Q: What does ωB97X-D3(BJ) give for the TS of the protolysis NbF5(g) + PH3(g) → Nb(PH2)F4(g) + HF(g) (via the spin-singlet route)?
A: The r_Nb–F (breaking bond) is 2.18 Å, the bond order (Mayer) of the Nb–F bond undergoing cleavage is 0.41, the r_H–P (breaking bond) is 1.69 Å, the bond order (Mayer) of the H–P bond undergoing cleavage is 0.50, the Nb···P separation in the nascent bond is 2.60 Å and the Mayer bond order of the forming Nb-P bond is 0.82.